At the r2SCAN+rVV10 level, WZ Al₀.₆₇Sc₀.₃₃N(0001) between (0001)-oriented ruthenium plates with no voltage across them (8 cation planes thick, ordered alloy with zigzag chains of the rarer cation, hcp Ru strained to fit the film, abrupt single-domain model, with 2/3 N added for each outermost cation at its top interface, polarized away from the top interface, planes counted from the interface that the polarization points away from) (remark: not checked against measurements) shows a density of states at the Fermi level in cation plane 7 of 0.014 per eV per cation and a density of states at the Fermi level in cation plane 8 of 0.052 per eV per cation.

According to r2SCAN+rVV10, WZ Zn₀.₆₇Mg₀.₃₃O(0001) between (0001)-oriented rhenium plates with no voltage across them (8 cation planes thick, ordered alloy with zigzag chains of the minority cation, hcp Re strained to the film, single domain, planes numbered from the interface P points away from) (remark: not checked against measurements; an interface reacted) has a density of states at the Fermi level in cation plane 7 of 0.0076 per eV per cation and a density of states at the Fermi level in cation plane 8 of 0.037 per eV per cation.

At the r2SCAN+rVV10 level, a metal-ferroelectric-metal stack of (001)-oriented P4mm PbTiO₃ and Pt(001) electrodes at zero bias (17 cation planes (TiO₂ termination), fcc Pt in-plane strained to match the film, abrupt single-domain, top-side terminal cations entirely replaced by Al, P away from the bottom interface, planes counted from that bottom interface) (remark: not checked against measurements) shows a density of states at the Fermi level in cation plane 7 of 2.6e-06 per eV per cation, a density of states at the Fermi level in cation plane 8 of 1.9e-06 per eV per cation, a density of states at the Fermi level in cation plane 9 of 2.9e-06 per eV per cation, a density of states at the Fermi level in cation plane 10 of 1.6e-05 per eV per cation, a density of states at the Fermi level in cation plane 11 of 0.00016 per eV per cation and a density of states at the Fermi level in cation plane 12 of 0.00016 per eV per cation.

According to r2SCAN+rVV10, a short-circuited TaN(111)/Al₀.₈₆Sc₀.₁₄N(0001)/TaN(111) capacitor with a wurtzite film and Ta-terminated electrodes (8 cation layers thick, ordered alloy with zigzag minority-cation chains, rocksalt TaN strained to match the film, abrupt interfaces, single domain, layers numbered from the interface the polarization points away from) (remark: not checked against measurements; an electrode reconstructed) has a density of states at the Fermi level in cation plane 7 of 0.0015 per eV per cation and a density of states at the Fermi level in cation plane 8 of 0.010 per eV per cation.

At the r2SCAN+rVV10 level, a shorted capacitor of wurtzite Al0.67Sc0.33N (0001) between Mo(110) electrodes (8 cation planes thick, ordered alloy with zigzag chains of the rarer cation, bcc Mo strained to fit the film, abrupt single-domain model, polarized from bottom to top, with one N vacancy in the outermost layer at the bottom interface, one per 83 Å², neutral cell, planes counted from the interface that the polarization points away from) (remark: not checked against measurements) shows a density of states at the Fermi level in cation plane 7 of 0.012 per eV per cation and a density of states at the Fermi level in cation plane 8 of 0.058 per eV per cation.

According to r2SCAN+rVV10, a shorted capacitor of wurtzite Al0.67Sc0.33N (0001) between Ir(111) electrodes (8 cation planes thick, ordered alloy with zigzag chains of the rarer cation, fcc Ir strained to fit the film, abrupt single-domain model, polarized from bottom to top, with one N moved from the film's outermost layer into the electrode at the bottom interface, one per 55 Å², neutral cell, planes counted from the interface that the polarization points away from) (remark: not checked against measurements) has a density of states at the Fermi level in cation plane 7 of 0.0091 per eV per cation and a density of states at the Fermi level in cation plane 8 of 0.032 per eV per cation.